Simulation summary

SevenNet-l3i5 (machine-learned potential) run on SrPtSi3 (space group Fmm2) finished: highest phonon frequency at q = 0 for the cell used in the calculation = 383.3 cm-1
DFT (r2SCAN) run on Ga5BAs6 (space group Pmm2, no. 25) finished: cell volume per atom = 21 Å^3/atom
hybrid DFT (HSE06) run on Rh5Sn (space group Cmmm) (remark: without LO-TO splitting) finished: maximum zone-center phonon frequency (no LO-TO splitting) = 232 cm-1
DFT (LDA) run on Sr4BiAs (space group Cmcm, no. 63) finished: ΔEf = -0.9 eV/atom
DFT (r2SCAN) run on ScAg5Si (space group P4/mmm, no. 123) finished: electrical resistivity at 300 K = 23 μΩ cm
rVV10 run on InSnO3 (space group P-31m) finished: ΘD (elastic) = 278.5 K
PET-OMat-S+D3(BJ) (machine-learned potential) run on Ca2Y2AgAuTe6 (space group Amm2, no. 38), (001)-plane biaxial strain: -2% finished: strain-induced change in total energy = 5.325 meV per atom, average in-plane normal stress (+ tensile, − compressive) = -1.552 GPa
rVV10 run on GaSeCl (space group P2_1/m, no. 11), same cell size and shape as GaSCl finished: frequency of the lowest Γ-point optical mode (negative values denote imaginary frequencies) = 62.00 cm-1
hybrid DFT (HSE06) run on Ta2Co (space group I4/mcm) (remark: without LO-TO splitting) finished: maximum zone-center phonon frequency (no LO-TO splitting) = 329 cm-1
hybrid DFT (HSE06) run on Sb3GaP4 (space group Pm) (remark: doubtful: it includes the strain energy of another functional's geometry) finished: ΔEf = 0.1 eV/atom
PET-OMat-S (machine-learned potential) run on GaAlAsSb (space group P3m1, no. 156), (0001)-plane biaxial strain: -1.2% finished: strain-induced change in total energy = 3.157 meV per atom, average in-plane normal stress (+ tensile, − compressive) = -1.601 GPa
N12 run on MgHg4STe4 (space group I-4m2, no. 119), (001)-plane biaxial strain: +0.75% finished: frequency of the lowest Γ-point optical mode (negative values denote imaginary frequencies) = 11.22 cm-1
PBEsol+DMFT run on LaTiNi2 (space group Amm2, no. 38), same cell size and shape as LaScNi2 finished: calculated bandgap energy = 0.0 eV
PET-OMAD-S (machine-learned potential) run on SrCu5 (space group F-43m) finished: ΔEf = 0.1 eV/atom
DFT-PBEsol run on Zr3Mn2Pd (space group P4/mmm, no. 123) finished: frequency of the lowest Γ-point optical mode (negative values denote imaginary frequencies) = 59.10 cm-1
DFT-PBEsol run on RbCd4P2Sb (space group R-3m, no. 166) finished: elastic stiffness c44 = 15.54 GPa, Hill-averaged Poisson ratio = 0.289, longitudinal sound velocity vl (polycrystalline) = 3.400 km s⁻¹, transverse sound velocity vt of the polycrystalline aggregate = 1.853 km s⁻¹, ΘD (elastic) = 206.1 K
DFT-PBEsol run on Sr4PbTe3Se2 (space group Cm, no. 8) finished: cell volume per atom = 33 Å^3/atom
MGGAC run on Co2Ni3Ag (space group P4/mmm, no. 123) finished: magnetic moment per atom = 1.0 Bohr magnetons per atom
RPA@r2SCAN run on NbCoSi (space group F-43m, no. 216) finished: ΔEf = -0.5 eV/atom
PET-OMat-S (machine-learned potential) run on Y2PdAg (space group P4/mmm, no. 123) (remark: without LO-TO splitting) finished: maximum zone-center phonon frequency (no LO-TO splitting) = 156 cm-1
DFT (r2SCAN) run on La3FeBi (space group R3m, no. 160), +2% (0001) biaxial strain, out-of-plane dimension fixed finished: frequency of the lowest Γ-point optical mode (negative values denote imaginary frequencies) = -73.17 cm-1
DFT-PBEsol run on BiTeS (space group C2/m, no. 12), under uniaxial strain of +2.4% in the [010] direction finished: cell parameter a = 14.90 Å, lattice parameter b = 4.346 Å, c-axis lattice parameter = 5.662 Å, D_calc = 6.714 g/cm^3, mean nearest-neighbour (NN) spacing = 2.728 Å, shortest S nearest-neighbour distance = 2.689 Å
BLYP run on KTiF2Br2 (space group P4/mmm, no. 123) finished: magnetic moment per atom = 0.2 Bohr magnetons per atom
PET-OMat-S+D3(BJ) (machine-learned potential) run on La4Pt4IBr3 (space group Cm, no. 8) finished: Voigt–Reuss–Hill shear modulus = 10.83 GPa, polycrystalline Young's modulus (Hill) = 28.88 GPa, highest phonon frequency at q = 0 for the cell used in the calculation = 173.2 cm-1, mixing energy relative to LaPtI and LaPtBr in the P-3m1 structure = 1.829 meV per atom, Hill-averaged Poisson ratio = 0.333
hybrid DFT (HSE06) run on Mg2NiAu4 (space group I4/mmm, no. 139) finished: density of states N(E) averaged over approximately EF ± 0.2 eV = 0.245 states/eV per atom
MACE-MPA-0 (machine-learned potential) run on BaB2PbO6 (space group R-3) finished: elastic stiffness c44 = 26.55 GPa, Hill-averaged Poisson ratio = 0.335, longitudinal sound velocity vl (polycrystalline) = 4.809 km s⁻¹, transverse sound velocity vt of the polycrystalline aggregate = 2.394 km s⁻¹, ΘD (elastic) = 329.8 K
hybrid DFT (HSE06) run on wurtzite SiC finished: calculated bandgap energy = 3.2 eV; vs observed: band gap = 3.3 eV (2H, indirect)
r2SCAN+D3(BJ) run on YScLu4Ta2O14 (space group C2/m, no. 12) finished: reciprocal of the direction-averaged inverse hole effective mass = 1.708 m₀
DFT (LDA) run on hexagonal-diamond Ge (space group P6_3/mmc, no. 194), shear strain of +3% between the [0001] and [11-20] directions finished: calculated bandgap energy = 0.0 eV
mBEEF run on BaO (space group F-43m, no. 216) finished: calculated bandgap energy = 3.1 eV; vs observed: BaO (Fm-3m): band gap = 3.9 eV
DFT-PBEsol run on Sn5S2Te3 (space group Cm, no. 8), (001)-plane biaxial strain: -1% finished: strain-induced change in total energy = 1.249 meV per atom, average in-plane normal stress (+ tensile, − compressive) = -0.756 GPa
SCAN run on La5AuS8 (space group I-4, no. 82) (remark: doubtful: it includes the strain energy of another functional's geometry) finished: ΔEf = -2.2 eV/atom